First-principles data

Q: What does HSE06 (partly with r2SCAN force constants) + T-matrix and Boltzmann transport give for aluminum-site molybdenum in zinc-blende AlAs (charge state +1, 2 unpaired electrons, free-carrier scattering neglected, defect concentration 1 × 10²⁰ cm⁻³) (remark: the same calculation in r2SCAN missed its lab check on dopants that give free carriers; the defect's scattering is probably a little low; leaves out scattering by the defect's spin or reorientation)?
A: The LTC at 300 K with the defect modelled solely by changes in interatomic force constants is 61.0 W/mK.

Q: What does LDA on r2SCAN geometries give for the inversion boundary (IDB* model) with (10-10) boundary plane in hexagonal CdSe (P6_3mc) (translated along the interface relative to the ideal geometry) (remark: not checked against measurements)?
A: The planar fault energy is 110 mJ/m².

Task: estimate the DD-RSH-CAM result for indium-site manganese in zinc-blende InP (F-43m) (remark: may be too deep; less sure for a partly filled d or f shell; this method missed its lab check).
Answer: (0/−1) thermodynamic transition level above the valence band edge 0.25 eV and (0/−1) thermodynamic transition level below the conduction band edge 1.21 eV
When InP (F-43m) is measured, the defect level above the valence band is 0.22 eV (for Mn, acceptor (-/0), substitutional on cation site).

Q: What does HSE06 on r2SCAN+rVV10 geometries give for Ga-doped wurtzite Al0.83Sc0.17N with Ga on 8.33% of cation sites (zero stress, single Al36Sc8Ga4N48 SQS, lowest-energy unconstrained switching path found, 48 f.u. reversed)?
A: The calculated E_g (at the transition state) is 4.4 eV.

Task: estimate the harmonic transition-state theory on r2SCAN+rVV10//rev-vdW-DF2 result for the bond scission of adsorbed Ta(CH3O)3 that gives Ta(CH3O)2* and CH3O* on the Si-terminated (10-12) surface of TaSi2 (remark: the same calculation in rev-vdW-DF2 missed its lab check on barriers; the surface itself rearranges; only an estimate, as no saddle converged).
Answer: log10 of the forward rate constant in s⁻¹ at 200 °C 5.1, log10 of the forward rate constant in s⁻¹ at 300 °C 6.5, log10 of the forward rate constant in s⁻¹ at 400 °C 7.5 and log10 k_b (s⁻¹ per site, unit coverages) at 300 °C 3.2

Task: estimate the transition-state theory on r2SCAN+rVV10 result for the reaction [C4H9O3P]H* + MoO2Cl2 → [C4H9O3P]MoOCl2(OH)* at a full inhibitor layer of butylphosphonic acid (bound by BuPO3H2 + OH* → PC4H10O3* + H2O; 3.3 per nm²), less one molecule per cell, on non-crystalline HfO2 with 6.7 surface OH groups per square nanometer (1.19 nm² slab cell, gas phase at 10 Pa) (remark: not checked against measurements; one patch of a glass that a learned potential made; the product can fall back, so it assumes a further step that takes 1 s; with estimated vibrations).
Answer: log₁₀ of the net reaction rate per surface site (s⁻¹) at 250 °C, side reactions ignored -5.6, log₁₀ of the net reaction rate per surface site (s⁻¹) at 400 °C, side reactions ignored -7.4 and log₁₀ of the net reaction rate per surface site (s⁻¹) at 550 °C, side reactions ignored -8.5

Q: What does PBE0-D3(BJ) give for gaseous MnCp(CO)2(NCMe) (NCMe: acetonitrile)?
A: The shortest Mn-C distance, centre to ligand is 1.768 angstrom, the upper end of the range of central Mn to ligand C distances is 2.155 angstrom, the Mn-N bond distance, center to ligand is 1.901 angstrom, the partial charge on the central Mn from IAO population analysis is 0.62 e and the Q_Bader of the central Mn is 1.01 e.

Q: What does HSE06-D3(BJ)//r2SCAN+rVV10 give for the etch step (*O)3Si(CH3) + HCl(g) → (*O)2SiCl(CH3) + *OH (HCl breaking the Si-O back bond) on amorphous SiO2 with 4.1 Si-CH3 per nm² (at the Si that starts bonded to O at 1.62, O at 1.64, O at 1.67 and C at 1.85 Å, whose 1.62 Å bond breaks, 1.45 nm² cell) (remark: one patch of a glass that a learned potential made; one site of one small amorphous model)?
A: The calculated electronic band gap of the thin slab prior to the step, with surface states included is 6.96 eV, the position of the slab's highest filled level prior to reaction, with the vacuum level set to zero is -7.94 eV and the position of the slab's lowest empty level prior to reaction, with the vacuum level set to zero is -0.98 eV.

Q: What does B2GP-PLYP-D3(BJ)//ωB97X-D3(BJ) give for gas-phase dissociative attachment (e + (CF3)2C=CH2 → F + CF3C(CF2)CH2⁻) (parent molecule: hexafluoroisobutene) (remark: not checked against measurements)?
A: The 0 K thermochemical threshold energy is 3.60 eV.

Task: estimate the HSE06 on r2SCAN geometries result for an O atom (bonded to 2 In and 1 Ga; 2.73 Å from the defect) at an O vacancy (charge 0; the missing O was bonded to 2 In and 1 Ga; nearest metals Ga at 1.6 Å, In at 1.9 Å, In at 2.4 Å, Ga at 3.0 Å and Ga at 3.4 Å) in amorphous InGaO_x (In/Ga = 1/2) (remark: such values missed their lab check; a learned potential made the glass).
Answer: oxygen-17 quadrupolar coupling C_Q 6.71 MHz

Task: estimate the r2SCAN+rVV10 result for the etch step F2(g) → F (on a further Si and a further Si) + F (on a further Si), with the surface's Si-Si parted (the first reaction of F2 near the Ge-Si back bond of (*Si)GeF3; once the site has reacted with 2 F2; Ge in place of the reacting Si atom) on Si(100)-(2×1) surface with every surface dimer terminated by one F per atom (simulation cell with a 1.18 nm² cross-section parallel to the surface) (remark: this method missed its lab check on barriers; another bond may react more easily; the saddle may be that of another motion).
Answer: intrinsic activation energy (relative to the adsorbed reactant) 0.04 eV, TS energy relative to separated reactants -0.13 eV, transition-state energy relative to the final state, E_TS − E_FS 5.60 eV and largest cumulative energy rise between any state and a later one on the reaction pathway 0.04 eV

Task: estimate the HSE06 on r2SCAN geometries result for an O atom (neighbours Ga at 1.84 Å (which has 4 O), Ga at 1.91 Å (4 O), Zn at 2.15 Å (4 O); 1.6 Å from the defect) at an O vacancy (charge +1; the missing O was bonded to 3 Ga; nearest metals Ga at 1.6 Å, Ga at 2.0 Å, Ga at 2.1 Å, Zn at 3.1 Å and Ga at 3.1 Å) in amorphous Ga-Zn oxide (Ga:Zn = 5:1) (remark: a learned potential made the glass; this form is never the stable one in HSE06).
Answer: s-like net spin within the atom's PAW radius 0.006 electrons and p component of the local spin magnetization in the PAW sphere 0.044 electrons

Task: estimate the RPBE on rescaled r2SCAN geometries result for Cl trapped at a vacancy of Ru in RuAl (Pm-3m) (remark: not checked against measurements).
Answer: common logarithm of the vacancy content per matrix atom that puts half of the Cl in Cl–vacancy complexes at 100 °C -48.7, common logarithm of the vacancy content per matrix atom that puts half of the Cl in Cl–vacancy complexes at 400 °C -27.8 and common logarithm of the vacancy content per matrix atom that puts half of the Cl in Cl–vacancy complexes at 800 °C -18.2

Q: What does TASK on r2SCAN geometries give for InP (F-43m) with a substitutional carbon concentration of 1.2×10²¹ cm⁻³ (6.25% of the phosphorus sublattice) (neutral dopants in a periodic supercell, lattice constants fixed at the undoped r2SCAN+rVV10 values, without SOC) (remark: not checked against measurements)?
A: The Fermi level position below the valence band maximum of the undoped host at the same hole concentration with a jellium background is 0.283 eV.

Task: estimate the one-shot HSE06 on r2SCAN+rVV10 orbitals and geometries result for an isolated slab with 8 metal-atom layers built from bulk P21/c ZrO2 in the (110) orientation (1 added O (peroxo) per side per 39 Å² cell) (remark: not checked against measurements; the k-mesh can miss a band edge).
Answer: ionisation energy (mean of both faces) 7.12 eV, electron affinity averaged over both surfaces 1.98 eV and calculated E_g (counting any surface states) 5.1 eV

Task: estimate the ωB97M-V//ωB97X-D3(BJ) result for gaseous In(NMe2) (name: (dimethylamido)indium) (remark: not checked against measurements; more diffuse functions might bind the anion more).
Answer: electron affinity (adiabatic) 0.12 eV and E(neutral) − E(anion) at the anion's equilibrium geometry 0.12 eV

Task: estimate the r2SCAN on r2SCAN+rVV10 geometries result for a surface Ta atom (bonded to H and 10 Ta; level with the adsorbate-free surface's top heavy atom; one of 2 alike) beside reacted HCl (split into Cl (on Ta) and H (on Ta)) on clean Ta(110) (surface coverage 0.81 nm⁻²) (remark: other products may be lower).
Answer: ground-state QTAIM charge of Ta 0.09 e, atoms-in-molecules (AIM) charge on Ta with the core vacancy present and its charge counted -0.61 e and spread of initial-state Ta 4f7/2 binding-energy shifts over like sites (maximum minus minimum) 0.13 eV

Task: estimate the DFT (LDA) result for perovskite SrTiO3 with 1 Hf for Ti in 4 formula units ((111) film at -2% biaxial strain, space group P1, pseudocubic axes a ≤ b ≤ c) (remark: not checked against measurements; for one orientation of the dopants; the cell is polar, so this may be a frozen ferroelectric's response; omits the quantum motion that keeps real SrTiO3 non-polar; includes local shifts around the defects).
Answer: ionic polarization calculated from formal charges 5.0 μC cm⁻²

Task: estimate the DFT (r2SCAN) result for a hydrogen–carbon defect pair (H_{i}–C_{Si}) in beta-Si3N4 (charge +1, C1 symmetry, local vibrational mode: the 2nd highest of 5, mainly a stretch of N-C).
Answer: mode kinetic energy fraction on the defect C 0.59, fraction of the mode's kinetic energy on one N atom 1.37 Å from the defect C atom 0.22, mode kinetic energy fraction on the defect H 0.04, fraction of the mode's kinetic energy on one N atom 1.40 Å from the defect C atom 0.03, fraction of the mode's kinetic energy on one N atom 1.41 Å from the defect C atom 0.02 and vibration angle of the defect's C atom with respect to the c-axis 85 deg

Task: estimate the DFT (r2SCAN) result for a Ga atom (neighbours O at 1.93, 1.94, 1.98, 2.03 and 2.12 Å; nearest metal Ga at 2.99 Å; 4.5 Å from the defect) at an O vacancy (charge +1; the missing O was bonded to 3 Ga; nearest metals Ga at 1.7 Å, Ga at 1.9 Å, Ga at 2.1 Å, Ga at 3.0 Å and Ga at 3.5 Å) in amorphous Ga2O3 (remark: a learned potential made the glass; this form is never the stable one in HSE06).
Answer: s-like net spin within the atom's PAW radius 0.005 electrons, p component of the local spin magnetization in the PAW sphere 0.006 electrons and n_d↑ − n_d↓ in the atom's PAW sphere 0.001 electrons

Q: What does r2SCAN + T-matrix and Boltzmann transport give for oxygen-site fluorine in wurtzite BeO (q = +1, n_def = 1 × 10²⁰ cm⁻³, no scattering by free carriers) (remark: this method missed its lab check on dopants that give free carriers; the defect's scattering is probably a little low)?
A: The 300 K lattice thermal conductivity k_⊥c is 235 W/mK and the lattice contribution to the thermal conductivity in the c direction at 300 K is 240 W/mK.

Task: estimate the CCSD(T)//ωB97X-D3(BJ) result for the gas-phase dissociative ionization e⁻ + InH3(py) → InH2(py) + H⁺ + 2 e⁻ (py: pyridine) (remark: not checked against measurements).
Answer: 0 K thermochemical threshold energy 16.75 eV

Q: What does DLPNO-CCSD(T)/CBS//B3LYP-D4 plus ωB97M-V/SMD solvation give for the aqueous cleavage of the B-O bond of BF2-OSi(OH)3 (a cluster model of borosilicate glass) by OH⁻ (3 further explicit waters, etchant at 1 mol/L, associative path) (remark: this method missed its lab check)?
A: The ΔG of the reactant complex vs. separated reactants (25 °C) is -24.4 kJ/mol, the Gibbs free energy of the intermediate (adduct) relative to the separated reactants at 25 °C is -111.4 kJ/mol and the free energy of the product complex with respect to the isolated reactants at 25 °C is -107.6 kJ/mol.

Q: What does B2GP-PLYP-D3(BJ)//ωB97X-D3(BJ) give for gaseous InBr3(SMe2) (name: tribromo(dimethyl sulfide)indium) (remark: not checked against measurements; DFT may falsely share the charge between the ion's pieces)?
A: The adiabatic ionisation energy (cation relaxes to weakly associated fragments) is 9.06 eV.

Task: estimate the DFT (r2SCAN) result for an O atom (bonded to 1 In, 1 Ga and 1 Zn; 2.56 Å from the defect) at interstitial H (charge -1; as H on metal; nearest metals Zn at 1.7 Å, In at 2.1 Å, Zn at 2.3 Å, Ga at 2.6 Å and In at 3.2 Å) in non-crystalline In–Ga–Zn oxide with [In]:[Ga]:[Zn] = 1:1:2 (remark: such values missed their lab check; a learned potential made the glass; usually not the lowest form at this charge).
Answer: oxygen-17 quadrupolar coupling C_Q 4.70 MHz and quadrupole asymmetry parameter η 0.58

Task: estimate the r2SCAN+rVV10 result for the reaction SiH3* → SiH2* + H* (decomposition of an adsorbed fragment; the group's H moves to a surface C atom that is two bonds from its site) at two neighbouring top atoms (C-SiH3 and bare C) on otherwise H-covered (000-1) surface of 4H-SiC (cell cross-section 0.98 nm² parallel to the surface) (remark: this method missed its lab check on barriers).
Answer: activation energy 0.70 eV and reverse barrier height E_b,rev 1.17 eV

Q: What does CCSD(T)//ωB97X-D3(BJ) give for O atom loss from gaseous Si(O)HBr to form SiHBr (remark: not checked against measurements)?
A: The ΔE_diss(0 K) is 5.98 eV.

Task: estimate the DD-r2SCAN result for a hydrogen–silicon defect pair (H_{i}–Si_{Hf}) in monoclinic HfZrO4 (Pc) (chemically ordered alloy, most stable configuration at every charge state) (remark: not checked against measurements).
Answer: relaxation volume (charge state -1, electron reservoir at the VBM) 7.5 Å3, relaxation volume ΔV_rel of the -1 charge state, Fermi energy at the conduction band edge 5.3 Å3, rate of change of the formation energy with equibiaxial tensile strain in (001), charge -1, Fermi level at the top of the valence band -171 meV/% and strain sensitivity of the charged-state formation energy at the VBM, q = -1, uniaxial tensile stress along [100], signed per unit tensile strain -34 meV/%

Q: What does hybrid DFT (HSE06) give for polar orthorhombic Hf0.5Zr0.5O2 whose cation sites are 6.25% La and 3.12% Ce, with 1.56% of the O sites vacant to compensate (σ = 0, Zr15Hf14La2CeO63 SQS (one configuration), monodomain, direction 1 = longest axis, direction 3 = +P defined from the fluorite structure) (remark: not checked against measurements)?
A: The elastic stiffness C44 is 85 GPa, the elastic stiffness C55 is 68 GPa and the elastic stiffness C66 is 105 GPa.

Q: What does ωB97X-D3(BJ) give for gaseous MoF5(SH)⁻ (doublet, anion of: pentafluoro(sulfanyl)molybdenum)?
A: The maximum Hirshfeld spin population on a single F atom is 0.07 and the Hirshfeld spin population on the sulfanyl ligand is 0.01.

Q: What does rev-vdW-DF2 give for the decomposition of surface-bound CH3CNCH3 to surface-bound CH3NCCH2 and hydrogen adatom on Ru(10-11) (remark: not checked against measurements)?
A: The ΔE_rxn (species adsorbed separately) is -0.29 eV.

Task: estimate the DFT (r2SCAN) result for IrO2 (P42/mnm) (r2SCAN structure).
Answer: ballistic conductance per unit area across the (001) plane 0.522 ×10¹⁵ S/m², ballistic conductance per unit area across the (100) plane 0.686 ×10¹⁵ S/m², ballistic conductance per unit area across the (110) plane 0.650 ×10¹⁵ S/m², ballistic conductance per unit area across the (101) plane 0.579 ×10¹⁵ S/m² and ballistic conductance per unit area across the (111) plane 0.608 ×10¹⁵ S/m²